Calculated properties

RPBE//rev-vdW-DF2 run on CH₃CH₂NHCH₃ on Ir(111) (remark: the same calculation in rev-vdW-DF2 missed its lab check) finished: chemisorption or physisorption energy (negative if bound) = -0.37 eV, E_f [CH₄(g)/NH₃(g)/H₂(g) reference] = 2.53 eV
ωB97M-V//r2SCAN+rVV10 run on atomic Cl adsorbed on bare 4H-SiC(11-20), coverage 0.93 per nm² (remark: the same calculation in r2SCAN+rVV10 missed its lab check) finished: E_slab+ads − E_slab − E_ads,free = -3.31 eV, adsorption energy relative to ½ Cl₂ = -2.06 eV
r2SCAN+rVV10 run on Hf(NEtMe)4 adsorbed on Ru(0001), with a quarter layer of O in hcp hollows (2×2), coverage 0.57 per nm², intact (remark: not checked against measurements) finished: E_slab+ads − E_slab − E_ads,free = -2.91 eV
RPBE-D3//r2SCAN+rVV10 run on tricarbonyl(2,3-dimethylbutadiene)ruthenium adsorbed on hydroxylated monoclinic HfO2(-111), with 2.3 terminal OH and 2.3 bridging OH per nm², coverage 0.76 per nm², intact (remark: not checked against measurements) finished: E_slab+ads − E_slab − E_ads,free = -0.69 eV